First-principles data

formula, symmetry, theory, calculated band gap [eV]
orthorhombic AsBa2HgP, Cmc2_1, HSE, 0.72
PbAl2O4, Ama2, HSE, 5.27
tetragonal Gd2GeO8W, I-4, HSE, 4.59
cubic Co2MoZn, Fm-3m, r²SCAN, 0.00
Cu2O2F, I4/mmm, HSE, 0.06
Ta3NbCo2, Fmm2, r²SCAN, 0.00
C15 Co2Ta, Fd-3m, r²SCAN, 0.00
rhombohedral AcRbSe2, R-3m, HSE, 3.29